compound  symmetry  case  method  specific surface energy [J/m²]
(3 1 2)-oriented ordered Mg0.2Zn0.8Te surface  I-4  -  r2SCAN+rVV10  0.4
(1 0 3)-oriented In4Sb3Se surface  I-42m  -  r2SCAN+rVV10  0.5
(01-11)-oriented BaSn2 surface  P-3m1  -  r2SCAN+rVV10  0.6
(0 0 1)-oriented BaRhSn4 surface  Pmma  -  r²SCAN  0.4
(0001)-oriented Ba2Ni2Cu surface  R-3m  -  r2SCAN+rVV10  0.3
(1 1 0)-oriented Cd4OS3 surface  P-43m  -  r²SCAN  0.5
(1 0 0)-oriented TaW5 surface  Cmmm  -  r²SCAN  3.5
(2 0 -1)-oriented Y3Pt4Ge6 surface  P21/m  -  r²SCAN  1.2
(1 0 3)-oriented CaZn2Ge2 surface  I4/mmm  -  r2SCAN+rVV10  0.6
Sm2Ir2Cu  Immm  (112) surface  r²SCAN  1.3
(0 1 0)-oriented Zr4CuO2 surface  Cmcm  -  r²SCAN  1.7
(1 0 2)-oriented ordered Mg0.5Cd0.5Te surface  P-4m2  -  r2SCAN+rVV10  0.6